First-principles data

Mn2FePt5 [Cmmm] by r2SCAN meta-GGA -> nearest neighbours (Fe–Pt) 2.61 Å, nearest neighbours (Mn–Pt) 2.71 Å
Bi2PdO4 [I4cm] by r2SCAN meta-GGA -> unscreened plasma energy of free electrons 1.60 eV, least unscreened plasma energy over polarisations 1.43 eV, lowest plasmon 0.67 eV, interband onset 1.19 eV, width of clear window above plasmon 0.51 eV, sunlight absorbed by an opaque piece 79 %
NpNiSi3 [I4mm] by r2SCAN meta-GGA -> volume 15.8 Å³/atom
Li2CuPtO4 [P2/m] by r2SCAN+U -> mean Bader basin volume (Li) 3.1 Å³, mean Bader basin volume (Cu) 9.7 Å³, mean Bader basin volume (Pt) 12.1 Å³, mean Bader basin volume (O) 12.2 Å³
MgIr2Sn2 [Pmmn] by r2SCAN meta-GGA -> shear modulus 57.7 GPa, Young's modulus 152 GPa, Poisson ratio 0.32, density 11.4 g/cm³, hydrostatic bulk modulus 139 GPa, universal anisotropy index 0.31
Y4PSeS2 [P2/m] by r2SCAN meta-GGA -> interband ε2 (0.5 eV) 22, interband ε2 (0.75 eV) 14, interband ε2 (1 eV) 17, interband ε2 (1.25 eV) 7.4, interband ε2 (1.5 eV) 4.0, interband ε2 (2 eV) 1.9
GaAl4P5 [Imm2] by HSE06 hybrid DFT -> calculated band gap 2.27 eV
Cu5As [Cmmm] by r2SCAN meta-GGA -> states at the Fermi level 0.30 per eV per atom
bridgmanite (MgSiO3) [Pnma] by r2SCAN meta-GGA -> mean Bader basin volume (Mg) 4.5 Å³, mean Bader basin volume (Si) 2.5 Å³, mean Bader basin volume (O) 11.2 Å³
FePdPtAu [P4mm] by r2SCAN meta-GGA -> net magnetic moment 0.99 μB/atom
CsLaMgSe3 [Cmcm] by r2SCAN+rVV10 -> distance to the next valence band 0.00 eV
Mn2CoNi2PtAl2 [P-4m2] by r2SCAN meta-GGA -> volume 12.7 Å³/atom
C13H19NO2 [Cc] by HSE06 hybrid DFT -> calculated least direct gap 4.86 eV, calculated band gap with spin-orbit coupling 4.86 eV
Na2ZnPtO4 [P2/m] by r2SCAN shifted to the HSE06 gap -> refractive index at 589 nm (at 33° from c) 2.02, refractive index at 589 nm (at 13° from a) 2.24, refractive index at 589 nm (along b) 2.24
MgAu4ZnAl2 [R-3m] by r2SCAN meta-GGA -> states at the Fermi level 0.23 per eV per atom
Ce(IO3)4 [P42/n] by r2SCAN+rVV10 -> distance to the next valence band 0.00 eV
Rh3Ga2Al2 [R-3m] by r2SCAN meta-GGA -> interband ε2 (3 eV) 7.1, interband ε2 (5 eV) 7.4
VCuGe2 [P4/nmm] by r2SCAN meta-GGA -> calculated band gap 0.00 eV
Ca2RhCu [Amm2] by r2SCAN meta-GGA -> reflectance (450 nm) 47 %, reflectance (550 nm) 53 %, reflectance (633 nm) 54 %, reflectance (650 nm) 54 %
C19H17NS2 [P-1] by r2SCAN with spin–orbit coupling -> valence spin splitting 0.00 meV, valence spin splitting coefficient α 0.00 eV Å, conduction spin splitting 0.00 meV, conduction spin splitting coefficient α 0.00 eV Å
LaIr2Al2 [P4/nmm] by r2SCAN meta-GGA -> nearest neighbours (Ir–Al) 2.47 Å, nearest neighbours (La–Ir) 3.26 Å
Zr2Pt2InSb [I-42d] by r2SCAN meta-GGA -> bulk over shear modulus 2.17, longitudinal sound speed 4.71 km/s, transverse sound speed 2.52 km/s, mean sound speed 2.81 km/s, Debye temperature 300 K, minimum lattice thermal conductivity 0.70 W/(m K)
La2Pt4Sb3As [P-4m2] by r2SCAN meta-GGA -> quadrupole coupling size (As) 56.2 MHz, highest NQR line (As) 28.1 MHz
KBaFeF6 [P312] by r2SCAN+U -> net magnetic moment 0.00 μB/atom